Calculated properties

## Mo(110), with half a layer of O in threefold hollows (2×1) versus amorphous SiO2 with 4.1 OH per nm², initial uptake of Mo(CO)6 with no inhibitor, partial pressure of the precursor: 10 Pa
transition-state theory on optB88-vdW//r2SCAN+rVV10 (no better than guessing on published processes) results
remark: r2SCAN+rVV10 missed its lab check on sticking probabilities; first steps on ideal surfaces, not a film's selectivity; one patch of a glass that a learned potential made; the limits are for a further step that takes 1 s or no time; the slab has a lower form; this approach missed its lab check on selectivity; uptake on O-covered Mo may be too high
lower limit of log10 of the uptake rate on O-covered Mo over that on SiO2 (150 °C): -3.9
lower limit of log10 of the uptake rate on O-covered Mo over that on SiO2 (250 °C): -6.1
lower limit of log10 of the uptake rate on O-covered Mo over that on SiO2 (350 °C): -7.5
upper limit of log10 of the uptake rate on O-covered Mo over that on SiO2 (150 °C): 7.1
upper limit of log10 of the uptake rate on O-covered Mo over that on SiO2 (250 °C): 6.5
upper limit of log10 of the uptake rate on O-covered Mo over that on SiO2 (350 °C): 5.5